Calculated properties

We ran rev-vdW-DF2//r²SCAN+rVV10 on the reaction MoF6 → MoF5* + F* at a full inhibitor layer of bis(dimethylamino)dimethylsilane (bound by SiMe2(NMe2)2 + H* → SiC4H12N* + C2H7N; 1.8 per nm²) on a-Al2O3 (7.2 OH/nm²) (1.11 nm² cell) (remark: not checked against measurements; from a constrained structure, not a true saddle; one patch of a glass that a learned potential made; other bonds change too; the slab has a lower form; the top may be a constrained point on the way into the layer) and found that its transition-state destabilization by the inhibitor (positive if raised), inhibited minus uninhibited surface at their respective best sites is 0.28 eV. When the reaction Ru(tmm)(CO)3 → Ru(tmm)(CO)2* + CO (Ru(tmm)(CO)3 = tricarbonyl(trimethylenemethane)ruthenium) at a full inhibitor layer of 3-hexyne (bound by hexyne + H* → C6H11*; 2.7 per nm²), less one molecule per cell, on amorphous MoO3 with 4.1 OH/nm² (model of the native oxide on Mo) (1.46 nm² cell) is calculated with rev-vdW-DF2//r²SCAN+rVV10 (remark: not checked against measurements; an unconfirmed saddle; one patch of a glass that a learned potential made), the transition-state destabilization by the inhibitor (positive if raised), inhibited minus uninhibited surface at their respective best sites is 0.52 eV.